lithium-substituted bulk Zn0.67Mg0.33O in the graphite-like hexagonal phase (sheets held planar, 4.17% of cations substituted, compensated by removing 2.08% of the oxygen), 0 GPa, Zn30Mg16Li2O47 quasirandom supercell, single configuration / r2SCAN+rVV10 / effective coordination number of Zn: 4.6 / mean bond length of Zn: 2.032 Å / effective coordination number of Mg: 4.7 / mean bond length of Mg: 2.025 Å / effective coordination number of Li: 3.5 / mean bond length of Li: 1.985 Å
wurtzite ZnO with 8.33% Be on the cation sublattice, (0001) epitaxial film, +3% biaxial strain, alloy modeled by one Zn44Be4O48 SQS / r2SCAN+rVV10 / effective coordination number of Zn: 4.0 / mean bond length of Zn: 1.986 Å / effective coordination number of Be: 4.0 / mean bond length of Be: 1.709 Å / effective coordination number of O: 3.8 / mean bond length of O: 1.943 Å
wurtzite ZnS with Mg on 33.3% of the cation sites, stress-free, one quasi-random Zn32Mg16S48 cell / r2SCAN+rVV10 / effective coordination number of Zn: 4.0 / mean bond length of Zn: 2.337 Å / effective coordination number of Mg: 4.0 / mean bond length of Mg: 2.425 Å / effective coordination number of S: 4.0 / mean bond length of S: 2.363 Å
superlattice of alternating (001) layers of rock-salt MgO and ZnO, P4/mmm symmetry, alternating blocks of 1 and 1 cation planes, mechanically free / r2SCAN+rVV10 (remark: not checked against measurements) / effective coordination number of Zn: 6 / largest displacement of Zn from its ideal site: 0.00 Å / largest displacement of O from its ideal site: 0.00 Å
B3-type ZnS with Mg at 16.7% cation-site occupancy, 0 GPa, Zn40Mg8S48 quasirandom supercell, single configuration / r2SCAN+rVV10 / effective coordination number of Zn: 4.0 / mean bond length of Zn: 2.331 Å / effective coordination number of Mg: 4.0 / mean bond length of Mg: 2.418 Å / effective coordination number of S: 4.0 / mean bond length of S: 2.343 Å
Ge-doped layered hexagonal Zn0.67Mg0.33O with charge-compensating cation vacancies (Ge on 4.17%, vacancies on 4.17% of cation sites), layers held flat, 0 GPa, Zn28Mg16Ge2O48 quasirandom supercell, single configuration / r2SCAN+rVV10 / effective coordination number of Zn: 4.6 / mean bond length of Zn: 2.032 Å / effective coordination number of Mg: 4.7 / mean bond length of Mg: 2.019 Å / effective coordination number of Ge: 4.4 / mean bond length of Ge: 1.827 Å
Ga-substituted ZnO in the rocksalt structure (cation-site occupancy: 4.17% Ga, 2.08% compensating vacancies), 0 GPa, Zn45Ga2O48 quasirandom supercell, single configuration / r2SCAN+rVV10 / effective coordination number of Zn: 5.9 / mean bond length of Zn: 2.123 Å / effective coordination number of Ga: 5.9 / mean bond length of Ga: 2.004 Å / effective coordination number of O: 5.8 / mean bond length of O: 2.117 Å
Si-doped layered hexagonal ZnO with charge-compensating cation vacancies (Si on 2.08%, vacancies on 2.08% of cation sites), layers held flat, 0 GPa, Zn46SiO48 quasirandom supercell, single configuration / r2SCAN+rVV10 / effective coordination number of Zn: 4.4 / mean bond length of Zn: 2.019 Å / effective coordination number of Si: 4.5 / mean bond length of Si: 1.725 Å / effective coordination number of O: 4.2 / mean bond length of O: 2.001 Å